Computed values

Compound  Symmetry  Case  Method  Result  experiment
GeSi2Te4SeS  I212121  -  an optimally tuned hybrid with spin-orbit coupling  theoretical electronic band gap 1.83 eV  -
trigonal Hf₁₂Al₄C₇  No. 164  -  r²SCAN  crystallographic density Dx 10.98 g/cm^3; energy relative to the most stable decomposition products 23 meV per atom; E_coh per atom 7.09 eV atom⁻¹; electronic DOS g(EF) 0.29 per eV per atom  -
trigonal Sc₂Zr₃Hg₄B₈  No. 164  -  r²SCAN  crystallographic density Dx 8.88 g/cm^3; energy relative to the most stable decomposition products 31 meV per atom; E_coh per atom 5.26 eV atom⁻¹; electronic DOS g(EF) 0.20 per eV per atom  -
orthorhombic Cs₂Pd₃S₄  No. 69  -  GGA-PBEsol  heat of formation -0.81 eV atom⁻¹  -
hexagonal KAg₂Au₃  No. 191  -  r²SCAN  G 28 GPa; Young's modulus of elasticity 76 GPa  -
cubic Ni₂SnO₄  No. 227  -  r²SCAN+U  crystallographic density Dx 6.38 g/cm^3; energy relative to the most stable decomposition products 65 meV per atom  -
tetragonal Th₂MoO₅  No. 87  -  r²SCAN  magnetic moment 0.00 μ_B/atom  -
Mg9W12(OH)2S24Br16  P3  (0001) surface  r²SCAN  surface energy σ 0.02 J/m^2  -
hexagonal Ta₃₆InSi₁₇C₁₈  No. 187  -  r²SCAN  crystallographic density Dx 12.22 g/cm^3  -
monoclinic Al₂Ge₃O₉  No. 10  -  HSE06  magnetic moment 0.00 μ_B/atom  -
γ-tin(IV) nitride  -  -  r²SCAN  bulk modulus K 187 GPa  bulk modulus 149 GPa (γ, spinel, equation of state)
SrZn3Al2  Pnma  -  r²SCAN  crystallographic density Dx 4.77 g/cm^3; E_coh per atom 2.46 eV atom⁻¹; electronic DOS g(EF) 0.259 per eV per atom  -
orthorhombic In₂Se₅  No. 19  -  r²SCAN+rVV10  magnetic moment 0.00 μ_B/atom  -
A15 Nb₃Pt  No. 223  -  r²SCAN  bulk modulus K 216 GPa  -
Zr5Ge3  P63/mcm  -  r²SCAN, from the Fermi surface  average plasma frequency 2.78 eV  -
monoclinic Sr₂₄MoSi₇O₈  No. 6  -  r²SCAN+rVV10  theoretical electronic band gap 0.39 eV  -